Simulation summary

| compound | system | functional | remark | result |
|---|---|---|---|---|
| hydrolysis of the Si–Ge bond in the SiGe cluster model Si(GeH3)(OH)2-GeH3 by H2O in aqueous solution | associative reaction in pure water with 6 more waters included explicitly | ωB97M-V/SMD//B3LYP-D4 | this method missed its lab check | ΔE_elec of the reactant complex vs. separated reactants -53.0 kJ mol⁻¹; electronic energy of the first transition state (Si-O bond formation) relative to the separated reactants -0.6 kJ mol⁻¹; relative electronic energy of the first intermediate (adduct, separated reactants = 0) -6.8 kJ mol⁻¹; E_elec(TS2, Si–Ge breaking and H transfer) − E_elec(separated reactants) 6.1 kJ mol⁻¹; E_elec rel. to isolated reactants (2nd intermediate, bond broken, new group on centre) -9.3 kJ mol⁻¹; electronic energy of the third transition state (hydrogen transfer) with respect to the separated reactants -9.6 kJ mol⁻¹ |
| the aqueous oxidation of the Ge-H bond of GeH2(SiH3)-H (a cluster model of SiGe) by H2O2 with HCl | 3 further explicit waters, etchant at 1 mol/L, its parts already together, one-step oxidation | ωB97M-V/SMD//B3LYP-D4 | this method missed its lab check | ΔE_elec of the reactant complex vs. separated reactants -17.2 kJ mol⁻¹; E_el(product complex) − E_el(separated reactants) -405.9 kJ mol⁻¹ |
| wet-etch step in which aqueous HF2⁻ breaks the Ge-O bond of the GeO2 cluster model Ge(OGeH3)2(OH)-OGeH3 | 3 additional explicit water molecules, 1 M etchant, associative mechanism | ωB97M-V/SMD//B3LYP-D4 | this method missed its lab check | ΔE_elec of the reactant complex vs. separated reactants -55.0 kJ mol⁻¹; electronic energy of the first transition state (Ge-F bond formation) relative to the separated reactants -35.2 kJ mol⁻¹; relative electronic energy of the first intermediate (adduct, separated reactants = 0) -61.2 kJ mol⁻¹; ΔE_el(separated reactants → adduct IM2) -65.8 kJ mol⁻¹; E_el(product complex) − E_el(separated reactants) -84.2 kJ mol⁻¹ |
| aqueous cleavage of the Si-C bond of SiH-CH2 at a corner of the cage Si4(CH2)6, whose other corners bear H (a cluster model of SiC) by F⁻ | 3 additional explicit water molecules, 1 M etchant, associative mechanism | ωB97M-V/SMD//B3LYP-D4 | this method missed its lab check | ΔE_elec of the reactant complex vs. separated reactants -24.8 kJ mol⁻¹; electronic energy of the first transition state (Si-F bond formation) relative to the separated reactants 65.2 kJ mol⁻¹; electronic energy ΔE of the addition intermediate referenced to the free reactants 55.5 kJ mol⁻¹; E_elec of transition state TS2 (Si–C cleavage with 2-fold H transfer) relative to the sum of the isolated reactant energies 113.0 kJ mol⁻¹; E_el(product complex) − E_el(separated reactants) -30.1 kJ mol⁻¹ |
| neutral Si–N hydrolysis of SiF3-N(SiH3)2 (Si3N4 cluster model) in water | no added explicit water, 1 mol L⁻¹ etchant, associative reaction path | ωB97M-V/SMD//B3LYP-D4 | this method missed its lab check | ΔE_elec of the reactant complex vs. separated reactants -12.9 kJ mol⁻¹; electronic energy of the first transition state (Si-O bond formation) relative to the separated reactants -15.0 kJ mol⁻¹; relative electronic energy of the first intermediate (adduct, separated reactants = 0) -17.0 kJ mol⁻¹; electronic energy change from the isolated reactants to transition state 2 (hydrogen transfer) 86.4 kJ mol⁻¹; ΔE_el(separated reactants → adduct IM2) -43.1 kJ mol⁻¹; relative electronic energy of TS3 (Si-N scission, separated reactants set to zero) -29.4 kJ mol⁻¹ |
| hydrolysis of the Ti–O bond in the TiO2 cluster model Ti(OH)3-OTi(OH)3 by H2O in aqueous solution | in water alone, 1 additional explicit solvent water, hydrolytic cleavage | ωB97M-V/SMD//B3LYP-D4 | this method missed its lab check; includes the metal's uptake of water; the metal may hold too few waters; forms with a further bridge, which can be much lower, were left out | ΔE_elec of the reactant complex vs. separated reactants -48.7 kJ mol⁻¹; electronic energy change from isolated reactants to the transition state for titanium–oxygen bond cleavage -12.9 kJ mol⁻¹; E_el(product complex) − E_el(separated reactants) -10.9 kJ mol⁻¹ |
| ClO⁻ oxidation of the Si–H bond in Si(OSiH3)(SiH3)2-H in water (cluster model of native oxide on Si) | 3 extra explicit H2O, [etchant] = 1 M, multistep oxidation pathway | ωB97M-V/SMD//B3LYP-D4 | this method missed its lab check | ΔE_elec of the reactant complex vs. separated reactants -45.0 kJ mol⁻¹; electronic energy ΔE of the addition intermediate referenced to the free reactants -58.3 kJ mol⁻¹; electronic energy of the second transition state relative to the separated reactants (H-O forms, Si-H breaks and O-Cl breaks) -6.8 kJ/mol; E_el(product complex) − E_el(separated reactants) -474.4 kJ mol⁻¹ |
| aqueous cleavage of the Ge-Ge bond of GeH2(OH)-GeH3 (a cluster model of germanium) by F⁻ with NH4⁺ | extra explicit H2O: 3, etchant: 1 mol/L, preassociated, mechanism: associative | ωB97M-V/SMD//B3LYP-D4 | this method missed its lab check | ΔE_elec of the reactant complex vs. separated reactants -42.7 kJ mol⁻¹; relative electronic energy of the first intermediate (adduct, separated reactants = 0) -24.6 kJ mol⁻¹; electronic energy of transition state 2, where the germanium–germanium bond breaks, relative to infinitely separated reactants 62.7 kJ mol⁻¹; E_elec rel. to isolated reactants (2nd intermediate, bond broken, new group on centre) 55.2 kJ mol⁻¹; electronic energy of the third transition state (hydrogen transfer) with respect to the separated reactants 83.3 kJ mol⁻¹; E_el(product complex) − E_el(separated reactants) -26.8 kJ mol⁻¹ |